DFT results

Crystal; Case; Functional; Remark; Decadic logarithm of the forward rate coefficient in s⁻¹ at 200 °C; Decadic logarithm of the forward rate coefficient in s⁻¹ at 300 °C; Decadic logarithm of the forward rate coefficient in s⁻¹ at 400 °C
reaction Cu(hfac)* → Cu* + hfac* on Al/Cu-terminated θ-CuAl2(101); hfac: hexafluoroacetylacetonate; harmonic transition-state theory on optB88-vdW//rev-vdW-DF2; "the same calculation in rev-vdW-DF2 missed its lab check on barriers; the saddle has no imaginary mode on a rigid slab; the surface itself rearranges; the barrier may be far too high, as the path may not begin at the reactant's lowest pose"; 8.1; 9.0; 9.7
reaction Ir(EtCp)(chd)* → Ir(cyclo[C(CHCH3)CHCHCHCH])(chd)* + H* on Ir(111) precovered with 3.7 NH per nm²; 1.61 nm² cell, chd: 1,3-cyclohexadiene; harmonic transition-state theory on optB88-vdW//rev-vdW-DF2; "the same calculation in rev-vdW-DF2 missed its lab check on clean surfaces' barriers; the layer has a lower arrangement that the search missed; the search may have missed a lower arrangement of the layer; may be too fast, as any rise to the separated fragments isn't counted"; 0.1; 2.4; 4.0